{"compound": "β-Si3N4", "space_group": "P63/m", "system": "substitutional Y impurity at the Si site (Y(Si))", "method": "DD-RSH-CAM", "remark": "this method missed its lab check", "(0/-) thermodynamic transition level above the valence band edge [eV]": 1.32, "(0/-) thermodynamic transition level below the conduction band edge [eV]": 5.57}
{"compound": "fluorosilicate glass (SiOF) with 7% F (modelled as Si36F8O68)", "system": "reaction Si-F + HBr → Si-Br + HF of one molecule with one Si-F bond, at one 1.58 Å bond picked as typical, with the attacked Si bonded to F at 1.58, O at 1.60, O at 1.60 and O at 1.63 Å, and the leaving F to 1 Si, in the product", "method": "r2SCAN+rVV10", "remark": "the glass is a bond-switching model", "distance between the attacked Si and the Br of the molecule [Å]": 2.18}
{"compound": "amorphous InGaZnO4 of low density (4.75 g/cm³)", "system": "In atom (neighbours O at 2.05, 2.06, 2.19, 2.25 and 2.31 Å; nearest metal In at 3.20 Å; 2.76 Å from the defect) at interstitial H (charge +1; as a hydroxyl; nearest metals In at 2.8 Å, In at 2.8 Å, Ga at 2.8 Å, In at 2.9 Å and Ga at 2.9 Å)", "method": "LAK on r2SCAN geometries", "remark": "such values missed their lab check, which had only other elements; a learned potential made the glass", "C_Q(¹¹⁵In) [MHz]": -324, "η (EFG)": 0.63}
{"compound": "SiHMe3 adsorbed on bare AlN(10-10)", "system": "coverage 1.08 per nm², intact", "method": "rev-vdW-DF2//r2SCAN+rVV10", "remark": "not checked against measurements; at best metastable, as a reacted form is lower in r2SCAN+rVV10", "adsorbate binding energy Eb (more negative = stronger binding) [eV]": -0.93}